PBEsol predicts that ZnAl2GeN4 in #6 has a calculated band gap of 1.52 eV.
rev-vdW-DF2 predicts that GeHfCSn in #160 has a volume of 20.9 Å³ per atom.
MACE-MPA-0 (machine-learned potential) predicts that KYHf2O6 in #38 has a lowest optical phonon at the zone centre (negative if imaginary) of -51.18 cm⁻¹.
LDA gives lutetium tetraboride (LuB4) in #127 a density of states within about 0.4 eV of the Fermi level of 0.102 states/eV per atom.
PBEsol gives ordered GeSe0.375Te0.625 in #8 a calculated band gap of 0.17 eV.
HSE06@PBE gives a 2D sheet of zirconium nitride bromide (ZrNBr) an ionization potential of 7.11 eV.
rSCAN gives Ni2InSn in #225 a calculated band gap of 0.00 eV.
revTPSS gives zinc-blende GaSb in F-43m a volume of 28.7 Å³ per atom.
vdW-DF-C09 predicts that Zr2WTiSi4 in #6 has a calculated band gap of 0.00 eV.
r²SCAN gives CdZn2Se3 in #186 a formation energy of -0.79 eV per atom.
PET-OMat-S (machine-learned potential) predicts that Ga2AlN3 in #44 has a shear modulus (Hill average) of 112.9 GPa and a Young's modulus (Hill average) of 278.9 GPa.
PBEsol gives ordered Ga0.75Al0.25P in #156 (-1% axial strain in the [0001] direction) (remark: doubtful) a mean electron effective mass of 0.17 electron masses.